Computed values

Crystal  Space group  Case  Functional  Remark  Highest optical phonon frequency at Γ [cm^-1]
LiTaO3  R-3c  -0.75% uniaxial strain along [1-100]  DFT (PBEsol)  without LO-TO splitting  906
tetragonal Ca2AlTaO6  P4/mmm, No. 123  -  MACE-MPA-0 (machine-learned potential)  without LO-TO splitting  774